r2SCAN gives Cr₂B₃ (Cmcm) a mean Bader atomic volume of chromium of 8.5 Å3 and a mean Bader atomic volume of boron of 7.6 Å3.
r2SCAN gives LaPtCu₄ (F-43m) a R at λ = 450 nm of 54 %, a R at λ = 550 nm of 42 %, a R at λ = 633 nm of 50 % and a R at λ = 650 nm of 50 %.
r2SCAN predicts that AcOsSi₂ (P2₁/m) has a L* (CIELAB colour) of 72, an a* of 1, a b* value of 1 and a CIELAB chroma of 1.
r2SCAN predicts that IrZn₂Si (P6₃/mmc) has a bare plasma frequency ωpl of 5.78 eV, an rms electron group velocity at EF of 10.8 ×10⁵ m/s, a ρ·λ of 16.6 ×10⁻¹⁶ Ω m², a smallest principal plasma frequency of 2.73 eV, a maximum plasma frequency of 6.81 eV and a resistivity scaling figure of merit ρλ for the best axis of 12.1 ×10⁻¹⁶ Ω m².
r2SCAN gives Pd8Sn2Sb (Immm) an ε′(633 nm) of -7.6 and an ε2 at 633 nm of 18.
r2SCAN predicts that La₃Ni₂Ga₄ (C2/m) has a theoretical E_gap of 0.00 eV.
r2SCAN predicts that YIrGa (Pnma) has a shortest Ir–Ga bond length of 2.56 Å and a shortest Y–Ir bond length of 2.95 Å.
r2SCAN gives MnPt₉Cu₂ (P4/mmm) a partial DOS of Mn 3d states at EF per eV and Mn atom of 0.23, a partial DOS of Pt 5d states at EF per eV and Pt atom of 0.83 and a partial DOS of Cu 3d states at EF per eV and Cu atom of 0.29.
r²SCAN+rVV10 gives C₂₂H₃₂N₂NiO₁₀ (P1) a rate of change of the band gap with pressure of 31.3 meV/GPa, a theoretical derivative of the band gap with respect to ln V of -0.51 eV, a theoretical dE_g^dir/d ln V of -1.15 eV and an incompressibility K of 16.2 GPa.
r2SCAN gives KLiMnS₂ (I-4m2) a K 3p electron count per atom (filled states) of 6.0, a centroid of the occupied K 3p PDOS (E_VBM = 0) of -13.93 eV, a Mn 3d electron count per atom (filled states) of 5.4, a centroid of the occupied Mn 3d PDOS (E_VBM = 0) of -2.43 eV, a S 3p electron count per atom (filled states) of 5.2 and a centroid of the occupied S 3p PDOS (E_VBM = 0) of -2.52 eV.
r²SCAN+rVV10 predicts that RbNaSr₂Br₆ (R3) has a mean Bader atomic volume of rubidium of 29.0 Å3, a mean Bader atomic volume of sodium of 10.3 Å3, a mean Bader atomic volume of strontium of 19.7 Å3 and a mean Bader atomic volume of bromine of 46.0 Å3.
r2SCAN predicts that Mn₃Ge (Pm-3n) has a Mn 3d electron count per atom (filled states) of 5.7, a mean energy of the filled manganese 3d states measured from the Fermi level of -2.85 eV, a Ge 4s electron count per atom (filled states) of 1.5, a mean energy of the filled germanium 4s states measured from the Fermi level of -9.67 eV, a Ge 4p electron count per atom (filled states) of 3.6 and a mean energy of the filled germanium 4p states measured from the Fermi level of -3.95 eV.
r2SCAN gives Th₅Sn₄ (P6₃/mcm) a mean imaginary dielectric constant ε₂ due to interband transitions at wavelengths of 800 to 2500 nm of 37.
r²SCAN+rVV10 predicts that Ba₂HgBr₆ (P2₁/c) has a ΔHf of -1.87 eV atom⁻¹.
r2SCAN gives NbPd₆Sb (P4/mmm) a C11 of 251 GPa, a C12 of 148 GPa, a C13 of 141 GPa, a C33 of 228 GPa, a C44 of 53.3 GPa and a C66 of 93.9 GPa.
r²SCAN+U gives LaBi₃Ni₄O₁₂ (P1) a formation energy relative to the convex hull of 36 meV atom⁻¹, a D_calc of 8.38 g/cm^3 and a formation energy E_f calculated with spin–orbit coupling (SOC) of -1.429 eV atom⁻¹.